Calculated properties

When aqueous-phase silicon–oxygen bond scission by H3PO4 with H3O⁺ participation in silicon oxynitride modeled as the Si(NH2)(OH)2-OSiH3 cluster (3 additional explicit water molecules, 1 M preassociated etchant, associative pathway) is calculated with LC-ωPBE-D3(BJ)/SMD//B3LYP-D4 (remark: this method missed its lab check; B3LYP-D4 and ωB97M-V disagree, so the saddle may be misplaced), the Gibbs energy barrier at 25 °C (largest rise from the reactants or any minimum reached first) is 44.7 kJ/mol and the log10 of the Eyring rate per bond in s⁻¹ (25 °C, 1 mol/L of preassociated etchant) is 5.0.
When OH⁻-induced Si–H bond rupture in SiH(SiH3)2-H (a molecular model of silicon) in aqueous media (2 additional explicit water molecules, 1 M etchant, associative mechanism) is calculated with r2SCAN-D4/SMD//B3LYP-D4 (remark: this method missed its lab check; rough, as its top isn't a saddle), the Gibbs energy barrier at 25 °C (largest rise from the reactants or any minimum reached first) is 47.4 kJ/mol and the log10 of the Eyring rate per bond in s⁻¹ (25 °C, 1 mol/L of etchant) is 4.5.
We ran ωB97M-V/C-PCM//B3LYP-D4 on the wet-etch step in which HF in water breaks the Hf-O bond of the HfO2 cluster model Hf(OH)3-OHf(OH)3 (1 further explicit water, [etchant] = 1 M, path with the metal binding the incoming group first) (remark: this method missed its lab check; the metal has fewer neighbors than in many solids, so may react far more easily than its film; the metal may hold too few waters; ωB97M-V's barriers on metals are below measured ones; forms with a further bridge, which can be much lower, were left out) and found that its Gibbs energy barrier at 25 °C (largest rise from the reactants or any minimum reached first) is 77.7 kJ/mol and its log10 of the Eyring rate per bond in s⁻¹ (25 °C, 1 mol/L of etchant) is -0.8.
When the aqueous oxidation of the Si-C bond of Si(OSiH3)(OH)2-CH3 (a cluster model of a low-k organosilicate) by H2SO5 (3 further explicit waters, etchant at 1 mol/L, its parts already together, multistep oxidation) is calculated with ωB97M-V/SMD//B3LYP-D4 (remark: this method missed its lab check; probably too high, as this functional overestimates saddles with a long O-O bond), the Gibbs energy barrier at 25 °C (largest rise from the reactants or any minimum reached first) is 156.9 kJ/mol and the log10 of the Eyring rate per bond in s⁻¹ (25 °C, 1 mol/L of preassociated etchant) is -14.7.
When the aqueous cleavage of the Si-C bond of SiF3-CH2NH2 (a cluster model of a low-k film, as made or after a plasma) by acid hydrolysis with H3O⁺ (3 additional explicit H₂O, etchant at 1 mol L⁻¹, alternative pathway (associative) rather than the lowest found) is calculated with LC-ωPBE-D3(BJ)/SMD//B3LYP-D4 (remark: this method missed its lab check), the Gibbs energy barrier at 25 °C (largest rise from the reactants or any minimum reached first) is 138.8 kJ/mol.
When the aqueous cleavage of the Si-O bond of Si(CH=CH2)(CH3)2-OSiH3 (a cluster model of a silylated oxide or low-k film) by water (extra explicit H2O: 3, medium: pure water, mechanism: direct with no adduct) is calculated with ωB97M-V/SMD//B3LYP-D4 (remark: this method missed its lab check), the Gibbs energy barrier at 25 °C (largest rise from the reactants or any minimum reached first) is 137.4 kJ/mol and the log10 of the Eyring rate per bond in s⁻¹ (25 °C, in pure water) is -11.3.
We ran ωB97M-V/C-PCM//B3LYP-D4 on cleavage of Si-O in Si(CF3)(OH)2-OSiH3(aq) under acid hydrolysis by H3O⁺, cluster model of a low-k dielectric film or silane monolayer (3 additional explicit H₂O, etchant at 1 mol L⁻¹, alternative pathway (associative) rather than the lowest found) (remark: this method missed its lab check; probably too high, as the hydronium must stay beside the bond) and found that its Gibbs energy barrier at 25 °C (largest rise from the reactants or any minimum reached first) is 88.6 kJ/mol.
We ran ωB97M-V/C-PCM//B3LYP-D4 on the cleavage of the Si–N bond in the cluster model Si(OSiH3)(NH2)2–NHSiH3 of silicon oxynitride by OH⁻ and N(CH3)4⁺ in water (3 additional explicit water molecules, 1 M preassociated etchant, associative pathway) (remark: this method missed its lab check; probably overstates the barrier, as another protonated group would leave first; ωB97M-V's Si-N barriers are far below those from measured etch rates) and found that its Gibbs energy barrier at 25 °C (largest rise from the reactants or any minimum reached first, even off the path) is 64.3 kJ/mol and its log10 of the Eyring rate per bond in s⁻¹ (25 °C, 1 mol/L of preassociated etchant) is 1.5.
When the aqueous cleavage of the Al-As bond of AlCl2(H2O)-AsH2 (a cluster model of AlAs) by HBr (3 further explicit waters, etchant at 1 mol/L, its parts already together, direct path with no adduct) is calculated with PBE0-D3(BJ)/SMD//B3LYP-D4 (remark: this method missed its lab check; another path, with a much lower barrier, may be taken instead; the metal has fewer neighbors than in many solids, so may react far more easily than its film; the metal may hold too few waters; ωB97M-V's barriers on metals are below measured ones), the Gibbs energy barrier at 25 °C (largest rise from the reactants or any minimum reached first) is 44.2 kJ/mol and the log10 of the Eyring rate per bond in s⁻¹ (25 °C, 1 mol/L of preassociated etchant) is 5.1.
We ran ωB97M-V/SMD//B3LYP-D4 on the cleavage of the Si–N bond in the silicon nitride model cluster Si(NH2)2(OH)-NH2 by aqueous OH⁻ in the presence of N(CH3)4⁺ (3 additional explicit water molecules, 1 M preassociated etchant, associative pathway) (remark: this method missed its lab check; ωB97M-V's Si-N barriers are far below those from measured etch rates) and found that its Gibbs energy barrier at 25 °C (largest rise from the reactants or any minimum reached first) is 61.0 kJ/mol and its log10 of the Eyring rate per bond in s⁻¹ (25 °C, 1 mol/L of preassociated etchant) is 2.1.
We ran ωB97M-V/SMD//B3LYP-D4 on the aqueous cleavage of the Si-O bond of Si(OH)F2-OH by H3PO4 with H3O⁺ (3 further explicit waters, etchant at 1 mol/L, its parts already together, associative path) (remark: this method missed its lab check) and found that its Gibbs energy barrier at 25 °C (largest rise from the reactants or any minimum reached first) is 45.4 kJ/mol and its log10 of the Eyring rate per bond in s⁻¹ (25 °C, 1 mol/L of preassociated etchant) is 4.8.
We ran ωB97M-V/C-PCM//B3LYP-D4 on the aqueous cleavage of the In-O bond of In(OH)2(H2O)-OZn(OH)(H2O)2 (a cluster model of an oxide of In, Ga, Zn or Sn, such as IGZO or ITO) by H2O2 (keeping its O-O bond) (3 further explicit waters, etchant at 1 mol/L, a path on which the metal first binds the new group) (remark: this method missed its lab check; the metal has fewer neighbors than in many solids, so may react far more easily than its film; the metal may hold too few waters; ωB97M-V's barriers on metals are below measured ones; forms with a further bridge, which can be much lower, were left out) and found that its Gibbs energy barrier at 25 °C (largest rise from the reactants or any minimum reached first) is 27.7 kJ/mol and its log10 of the Eyring rate per bond in s⁻¹ (25 °C, 1 mol/L of etchant) is 7.9.
When the cleavage of the Si–N bond in the silicon nitride model cluster Si(NHSiH3)F2-NHSiH3 by aqueous HF2⁻ in the presence of NH4⁺ (3 additional explicit water molecules, 1 M preassociated etchant, associative pathway) is calculated with ωB97M-V/C-PCM//B3LYP-D4 (remark: this method missed its lab check; ωB97M-V's Si-N barriers are far below those from measured etch rates), the Gibbs energy barrier at 25 °C (largest rise from the reactants or any minimum reached first) is 38.4 kJ/mol and the log10 of the Eyring rate per bond in s⁻¹ (25 °C, 1 mol/L of preassociated etchant) is 6.1.
We ran LC-ωPBE-D3(BJ)/SMD//B3LYP-D4 on the cleavage of the Si–H bond in the silicon cluster model SiH(SiH3)F–H by HF in aqueous solution (3 additional explicit water molecules, 1 M etchant, associative mechanism) (remark: this method missed its lab check) and found that its Gibbs energy barrier at 25 °C (largest rise from the reactants or any minimum reached first) is 61.6 kJ/mol and its log10 of the Eyring rate per bond in s⁻¹ (25 °C, 1 mol/L of etchant) is 2.0.
We ran LC-ωPBE-D3(BJ)/SMD//B3LYP-D4 on acid hydrolysis of the Sn–O bond in the SnO2 cluster model Sn(OH)3-OSn(OH)3 by aqueous H3O⁺ (hydrolysis in 1 M etchant with 3 extra explicit solvent waters) (remark: this method missed its lab check; the metal has fewer neighbors than in many solids, so may react far more easily than its film; the metal may hold too few waters; ωB97M-V's barriers on metals are below measured ones; forms with a further bridge, which can be much lower, were left out) and found that its Gibbs energy barrier at 25 °C (largest rise from the reactants or any minimum reached first) is 47.4 kJ/mol and its log10 of the Eyring rate per bond in s⁻¹ (25 °C, 1 mol/L of etchant) is 4.5.
When the aqueous oxidation of the Si-Sb bond of SiF3-SbH2 (a cluster model of antimony-doped silicon) by HO2⁻ (3 additional explicit water molecules, 1 M etchant, stepwise oxidation) is calculated with r2SCAN-D4/SMD//B3LYP-D4 (remark: this method missed its lab check), the Gibbs energy barrier at 25 °C (largest rise from the reactants or any minimum reached first) is 18.9 kJ/mol and the log10 of the Eyring rate per bond in s⁻¹ (25 °C, 1 mol/L of etchant) is 9.5.
When Ge–Ge bond rupture on NH2O⁻ attack in aqueous medium (germanium represented by the cluster Ge(OH)3–GeH3) (3 additional explicit water molecules, 1 M etchant, associative mechanism) is calculated with LC-ωPBE-D3(BJ)/SMD//B3LYP-D4 (remark: this method missed its lab check; ωB97M-V's barriers for Ge and SiGe are far above those from measured etch rates), the Gibbs energy barrier at 25 °C (largest rise from the reactants or any minimum reached first) is 97.3 kJ/mol and the log10 of the Eyring rate per bond in s⁻¹ (25 °C, 1 mol/L of etchant) is -4.3.
We ran r2SCAN-D4/SMD//B3LYP-D4 on the aqueous cleavage of the Ga-N bond of Ga(OH)2(H2O)-NHGa(OH)2(H2O) (a cluster model of GaN) by oxalic acid (3 extra explicit H2O, [etchant] = 1 M, incoming ligand coordinates to the metal first) (remark: this method missed its lab check; rough, as its top isn't a saddle; the metal has fewer neighbors than in many solids, so may react far more easily than its film; the metal may hold too few waters; ωB97M-V's barriers on metals are below measured ones; forms with a further bridge, which can be much lower, were left out) and found that its Gibbs energy barrier at 25 °C (largest rise from the reactants or any minimum reached first) is 77.5 kJ/mol and its log10 of the Eyring rate per bond in s⁻¹ (25 °C, 1 mol/L of etchant) is -0.8.
When the aqueous oxidation of the Si-Ge bond of Si(OH)-Ge at a corner of a ten-atom cage cut from silicon and capped with H, as on a (111) face, with Si elsewhere (a cluster model of SiGe) by HO2⁻ (3 further explicit waters, etchant at 1 mol/L, multistep oxidation) is calculated with PBE0-D3(BJ)/SMD//B3LYP-D4 (remark: this method missed its lab check; ωB97M-V's barriers for Ge and SiGe are far above those from measured etch rates), the Gibbs energy barrier at 25 °C (largest rise from the reactants or any minimum reached first) is 49.9 kJ/mol and the log10 of the Eyring rate per bond in s⁻¹ (25 °C, 1 mol/L of etchant) is 4.0.
When the aqueous cleavage of the Si-Si bond of SiH(SiH3)(OH)-SiH3 (a cluster model of silicon) by HF with H3O⁺ (3 further explicit waters, etchant at 1 mol/L, its parts already together, associative path) is calculated with PBE0-D3(BJ)/SMD//B3LYP-D4 (remark: this method missed its lab check), the Gibbs energy barrier at 25 °C (largest rise from the reactants or any minimum reached first) is 111.3 kJ/mol and the log10 of the Eyring rate per bond in s⁻¹ (25 °C, 1 mol/L of preassociated etchant) is -6.7.
We ran PBE0-D3(BJ)/SMD//B3LYP-D4 on the cleavage of the Si–N bond in the silicon nitride model cluster Si(NHSiH3)2(NH2)-NH2 by aqueous HF2⁻ in the presence of NH4⁺ (3 additional explicit water molecules, 1 M preassociated etchant, associative pathway) (remark: this method missed its lab check; ωB97M-V's Si-N barriers are far below those from measured etch rates) and found that its Gibbs energy barrier at 25 °C (largest rise from the reactants or any minimum reached first, even off the path) is 28.1 kJ/mol and its log10 of the Eyring rate per bond in s⁻¹ (25 °C, 1 mol/L of preassociated etchant) is 7.9.
When the oxidation of the Si–Ge bond in SiGe (modeled by the cluster Si(GeH3)3-GeH3) by H2O2 combined with HCl in aqueous solution (3 more explicit waters, c(etchant) = 1 mol/L, etchant preassembled, oxidation in one step) is calculated with ωB97M-V/C-PCM//B3LYP-D4 (remark: this method missed its lab check; probably too high, as this functional overestimates saddles with a long O-O bond; ωB97M-V's barriers for Ge and SiGe are far above those from measured etch rates), the Gibbs energy barrier at 25 °C (largest rise from the reactants or any minimum reached first) is 156.7 kJ/mol and the log10 of the Eyring rate per bond in s⁻¹ (25 °C, 1 mol/L of preassociated etchant) is -14.7.
When the aqueous cleavage of the Zr-O bond of Zr(OH)3-OZr(OH)3 (a cluster model of ZrO2) by water (4 further explicit waters, in pure water, hydrolysis) is calculated with PBE0-D3(BJ)/SMD//B3LYP-D4 (remark: this method missed its lab check; the metal has fewer neighbors than in many solids, so may react far more easily than its film; the metal may hold too few waters; ωB97M-V's barriers on metals are below measured ones; forms with a further bridge, which can be much lower, were left out), the Gibbs energy barrier at 25 °C (largest rise from the reactants or any minimum reached first) is 44.9 kJ/mol and the log10 of the Eyring rate per bond in s⁻¹ (25 °C, in pure water) is 4.9.
We ran ωB97M-V/SMD//B3LYP-D4 on the aqueous oxidation of the Si-Ge bond of SiH(GeH3)2-GeH3 (a cluster model of SiGe) by H2O2 with HF (3 further explicit waters, etchant at 1 mol/L, its parts already together, an alternative to the lowest path found, one-step oxidation) (remark: this method missed its lab check; ωB97M-V's barriers for Ge and SiGe are far above those from measured etch rates) and found that its Gibbs energy barrier at 25 °C (largest rise from the reactants or any minimum reached first) is 142.0 kJ/mol.